DFT results

At the DFT (r2SCAN) level, a Ga atom (bonded to 5 O; 3.75 Å from the defect) at an O vacancy with one H 2.6 Å away (charge -1; as H on metal; the missing O was bonded to 2 In and 1 Ga; the metals nearest to the vacant site are In at 1.4 Å, In at 1.9 Å, Ga at 2.2 Å, In at 3.4 Å and In at 3.4 Å) in amorphous In-Ga oxide (In:Ga = 2:1) (remark: not checked against measurements; a learned potential made the glass; metals trap two of the electrons, and in HSE06 such forms are almost never as stable as charge +1; without the cell's charged background, about 0.2 eV higher per unit of positive charge; with the core hole its sign may differ) shows an initial-state Ga 1s binding-energy shift (relative to its element's mean in the defect-free film) of 0.36 eV and an initial-state Ga 1s binding-energy shift (relative to the same atom without the defect) of 0.53 eV.

According to DFT (r2SCAN), a Ga atom (bonded to 4 O; 3.90 Å from the defect) at an O vacancy (charge 0; the missing O was bonded to 3 Ga; nearest metals Ga at 1.6 Å, Ga at 1.7 Å, Ga at 1.8 Å, Ga at 3.2 Å and Ga at 3.4 Å) in amorphous Ga2O3 (remark: not checked against measurements; a learned potential made the glass; with the core hole its sign may differ) has an initial-state Ga 1s binding-energy shift (relative to its element's mean in the defect-free film) of -0.03 eV and an initial-state Ga 1s binding-energy shift (relative to the same atom without the defect) of -0.06 eV.

According to DFT (r2SCAN), a Ga atom (bonded to 4 O; 3.99 Å from the defect) at an O vacancy holding one H (charge +1; as H on metal; the missing O was bonded to 1 In, 2 Ga and 1 Zn; nearest metals Ga at 2.0 Å, Zn at 2.1 Å, In at 2.3 Å, Ga at 2.4 Å and Ga at 3.4 Å) in amorphous In-Ga-Zn-O (In:Ga:Zn = 2:3:1) (remark: not checked against measurements; a learned potential made the glass; includes a lasting rearrangement of the glass; without the cell's charged background, about 0.2 eV higher per unit of positive charge; with the core hole its sign may differ) has an initial-state Ga 1s binding-energy shift (relative to its element's mean in the defect-free film) of -0.49 eV and an initial-state Ga 1s binding-energy shift (relative to the same atom without the defect) of 0.09 eV.

At the DFT (r2SCAN) level, a Ga atom (neighbours O at 1.83, 1.86, 1.87 and 1.87 Å; nearest metal Ga at 2.91 Å) in amorphous Ga-Zn-O with Ga:Zn = 2:1 (defect-free, quenched sample 3) (remark: not checked against measurements; a learned potential made the glass) shows an initial-state Ga 1s binding-energy shift (relative to its element's mean in the defect-free film) of 0.15 eV.